Calculated properties

According to DFT (PBEsol), the (1 1 0) surface of Ni₄Cu (I4/m) (7.8 Å slab) has a density of states within about 0.2 eV of the Fermi level of 1.694 states/eV per atom, a spin polarisation near the Fermi level of -76.97 % and a largest spin moment on one atom of 0.674 μB.
At the HSE06 hybrid DFT level, Pd₆InSb (P-6m2) shows a calculated band gap of 0.00 eV.
At the DFT (PBEsol) level, Mn_Ti in ZrTiMoIr (F-43m) (site fraction 1/8) shows a substitution energy of 1.36 eV.
According to DFT-LDA, the (100) surface of CaAlSi (I41md) (12.6 Å film) (remark: doubtful: it includes the strain energy of another functional's geometry) has a surface energy of 1.07 J/m².